compound	symmetry	system	functional	remark	result
monoclinic AgCoS2	C2/m	-	r2SCAN	-	mh* (harmonic average over directions) 1.329 m_e; highest zone-center phonon frequency of the computed cell 407.6 cm⁻¹
rhombohedral NaScPb2O6	R3	-0.5% biaxial strain in the (10-10) plane	HSE06	-	theoretical direct band gap 2.074 eV
rhombohedral ordered ZnS0.5Te0.5	R3m	+2% biaxial strain in the (10-10) plane	PBEsol	-	cell volume per atom 24.0 Å³ per atom
Ti2Os	P-3m1	-	PBEsol	-	cell volume per atom 14.9 Å³ per atom
hexagonal LaNiBi	P6_3/mmc	on the lattice of LaNiSb	PBEsol	-	average nearest-neighbour interatomic distance 2.770 Å; average distance from the Bi site to its 3 nearest neighbors 2.520 Å
YWO4	Cmmm	-3% biaxial strain in the (001) plane	r2SCAN	doubtful	lowest optical phonon frequency at Γ (imaginary shown as negative) -83.25 cm⁻¹
trigonal GeSiC	P3m1	at 12 GPa	r2SCAN	-	relative change in volume ΔV/V0 -7.495 %
trigonal MgCdZnO3	P-3m1	-	r²SCAN-L	-	cell volume per atom 10.8 Å³ per atom
rhombohedral ordered Mg0.5Hg0.5S	R-3m	+1% biaxial strain in the (0001) plane	PBEsol	-	strain energy Es 1.014 meV atom⁻¹; average in-plane stress (tensile positive) 0.669 GPa
tetragonal ordered Hg0.2Zn0.8Te	I-4m2	+2.4% shear strain between [100] and [001]	LDA	-	strain energy Es 1.586 meV atom⁻¹; shear stress component 0.746 GPa
monoclinic Mg2Hg4Se5S	Cm	+1.5% biaxial strain in the (100) plane	HSE06	-	distance from Se to its farthest first-shell neighbor 2.697 Å; lattice strain Δd/d0 of the (100) planes -1.552 %
cubic W2MnRu	Fm-3m	-	revTPSS	-	magnetic moment per atom 0.43 μB/atom